SnAu8 in I4/mmm, (001) facet, 6.1 Å film by DFT (PBEsol) → surface energy per unit area 1.03 J/m2
TaHf4N4 in I4/m, (001) facet, 6.8 Å film by r2SCAN meta-GGA → surface energy per unit area 1.79 J/m2
Ti2GeO6 in C2/c, (110) facet, 7.7 Å film by HSE06 hybrid DFT (remark: doubtful: it includes the strain energy of another functional's geometry) → surface energy per unit area 0.29 J/m2
Sn2IrRhBa in I-4m2, (100) facet, 8.9 Å film by HSE06 hybrid DFT (remark: doubtful: it includes the strain energy of another functional's geometry) → surface energy per unit area 1.00 J/m2
YRh2Zn2 in P4/mbm, (100) surface, 14.4 Å film by rev-vdW-DF2 (remark: doubtful: it includes the strain energy of another functional's geometry) → surface energy per unit area 1.93 J/m2
InZn2Ba4 in R-3m, (10-11) facet, 9.8 Å film by r2SCAN meta-GGA → surface energy per unit area 0.29 J/m2
Zr4HfC4N in I4/mmm, (110) facet, 9.3 Å film by r2SCAN meta-GGA → surface energy per unit area 1.66 J/m2
AuBa2N in R-3m, (11-20) facet, 10.0 Å film by r2SCAN meta-GGA → surface energy per unit area 0.52 J/m2
Cu2GeS3 (copper germanium sulfide) in Fdd2, (010) facet, 16.7 Å film by mBEEF (remark: doubtful: it includes the strain energy of another functional's geometry) → surface energy per unit area 0.35 J/m2
NiAg2Al4 in I4mm, (100) surface, 5.7 Å film by DFT (PBEsol) (remark: doubtful: the cells may differ in a second way, such as a distortion that only some of them made, so their differences needn't come from the stated change) → surface energy per unit area 1.09 J/m2
MnNaRb2O4 in P21/m, (010) facet, 14.9 Å film by r2SCAN+rVV10 (remark: doubtful: it includes the strain energy of another functional's geometry) → surface energy per unit area 0.50 J/m2
Ag2CuSbTe4 in I-42m, (100) surface, 6.2 Å film by r2SCAN meta-GGA → surface energy per unit area 0.38 J/m2
BaCu2Si in P63/mmc, (10-10) surface, 10.7 Å film by MACE-MPA-0 (machine-learned potential) → surface energy per unit area 0.92 J/m2
anti-CdCl2-type cesium oxide, (11-20) facet, 6.2 Å film by DFT-LDA (remark: doubtful: it includes the strain energy of another functional's geometry) → surface energy per unit area 0.29 J/m2
RuSrP in P4/nmm, (100) facet, 10.0 Å film by r2SCAN+SOC → surface energy per unit area 1.21 J/m2
GaIrBaO6 in P312, (11-20) facet, 5.2 Å film by HSE06 hybrid DFT (remark: doubtful: it includes the strain energy of another functional's geometry) → surface energy per unit area 0.38 J/m2
Al2ZnSc3 in P4/mmm, (101) facet, 12.5 Å film by HISS (remark: doubtful: it includes the strain energy of another functional's geometry) → surface energy per unit area 1.64 J/m2
GaHf2N in P63/mmc, (10-10) facet, 11.0 Å film by HSE06 hybrid DFT (remark: doubtful: it includes the strain energy of another functional's geometry) → surface energy per unit area 2.48 J/m2
Cu4Mo in I4/mmm, (110) facet, 7.2 Å film by r2SCAN meta-GGA → surface energy per unit area 2.03 J/m2
Al3Ag in Pmmn, (010) facet, 6.0 Å film by EAM (force field) → surface energy per unit area 0.95 J/m2
GaSb (gallium antimonide) in I-4m2, (100) facet, 8.2 Å film by SevenNet-l3i5 (machine-learned potential) → surface energy per unit area 0.30 J/m2
AlAg2 in P4/nmm, (101) facet, 11.1 Å film by HSE06 hybrid DFT (remark: doubtful: it includes the strain energy of another functional's geometry) → surface energy per unit area 0.84 J/m2
Ga2AlN3 in Cmc21, (100) facet, 9.5 Å film by r2SCAN meta-GGA → surface energy per unit area 2.00 J/m2
Ga6AuRu5 in Immm, (001) facet, 19.1 Å film by optB88-vdW (remark: doubtful: it includes the strain energy of another functional's geometry) → surface energy per unit area 1.68 J/m2
ZnCdSe2 in Pmn21, (100) facet, 4.1 Å film by rev-vdW-DF2 (remark: doubtful: it includes the strain energy of another functional's geometry) → surface energy per unit area 0.34 J/m2
Y5LaAs6 in C2/m, (010) facet, 6.2 Å film by optB88-vdW (remark: doubtful: it includes the strain energy of another functional's geometry) → surface energy per unit area 1.62 J/m2
NiPuC2 in Amm2, (010) facet, 9.0 Å film by DFT (PBEsol) → surface energy per unit area 2.31 J/m2
Sn4Sr in Cmcm, (110) facet, 18.3 Å film by r2SCAN+SOC (remark: doubtful: it includes the strain energy of another functional's geometry) → surface energy per unit area 0.46 J/m2
AcZn2VN4 in I-42m, (100) surface, 8.0 Å film by SevenNet-0 (machine-learned potential) → surface energy per unit area 0.95 J/m2
Sr2ZnNBi in P21/m, (010) facet, 8.4 Å film by r2SCAN+D3(BJ)-ATM → surface energy per unit area 0.88 J/m2
HfAu2Zn in Fm-3m, (110) surface, 6.9 Å film by DFT (PBEsol) → surface energy per unit area 1.52 J/m2
Al3In2PdY3 in P-62m, (10-10) facet, 12.3 Å film by r2SCAN+SOC (remark: doubtful: it includes the strain energy of another functional's geometry) → surface energy per unit area 1.22 J/m2